Computed values

Calculations on tris(tert-butoxy)(hydroxy)silane adsorbed on amorphous SiO₂ surface bearing 4.1 OH groups per nm² (1.45 nm² surface unit cell, gas-phase pressure of 10 Pa) with transition-state theory on ωB97M-V//r2SCAN+rVV10 (remark: not checked against measurements; one patch of a glass that a learned potential made; the slab has a lower form) yield a lg θeq for molecular adsorption at 250 °C, with no reactions considered of -1.4. Calculations on Mo(CO)6 adsorbed on a full inhibitor layer of 2,2,6,6-tetramethyl-3,5-heptanedione (enol) (bound by Hthd + NH2* → C11H19O2* + NH3; 1.7 per nm²) on amorphous Si₃N₄ film surface with NH₂ and NH site densities of 4.3 and 4.3 nm⁻², respectively (1.16 nm² surface unit cell, gas-phase pressure of 10 Pa) with transition-state theory on ωB97M-V//r2SCAN+rVV10 (remark: not checked against measurements; one patch of a glass that a learned potential made; the slab has a lower form; with estimated vibrations) yield a lg θeq for molecular adsorption at 250 °C, with no reactions considered of -8.5. Calculations on Mo(C6H6)2 adsorbed on a full inhibitor layer of (dimethylamino)trimethylsilane (bound by SiMe3(NMe2) → SiC5H14N* + ½ H2; 2.0 per nm²), less one molecule per cell, on Mo (110), bare (1.54 nm² surface unit cell, gas-phase pressure of 10 Pa) with transition-state theory on optB88-vdW//r2SCAN+rVV10 (remark: not checked against measurements; a structure isn't fully relaxed; with estimated vibrations) yield a lg θeq for molecular adsorption at 250 °C, with no reactions considered of 0.0. Calculations on MoO2Cl2 adsorbed on a full inhibitor layer of thiophene (bound by thiophene → C4H3S* + ½ H2; 3.9 per nm²), less one molecule per cell, on pristine (100) surface of TiN (1.78 nm² surface unit cell, gas-phase pressure of 10 Pa) with transition-state theory on r2SCAN+rVV10 (remark: not checked against measurements; its electronic state is in doubt; with estimated vibrations) yield a lg θeq for molecular adsorption at 400 °C, with no reactions considered of 0.0.